Computed values

formula; case; theory; remark; F–Zn stretching force constant for the 2 nearest Zn atoms among the neighbors of F and of its initial site [eV/Å²]; stretching constant k(F–Zn) for the 3rd nearest Zn among atoms neighboring F or its starting site [eV/Å²]; longitudinal spring constant between fluorine and its 4th nearest zinc atom among the neighbors of its relaxed and initial positions [eV/Å²]
ZnSe; substitutional fluorine on the selenium site, charge state +1, F relaxed off-center; GGA-PBEsol; rough, as a distortion around the defect is nearly unstable; 3.2; -0.5; -0.5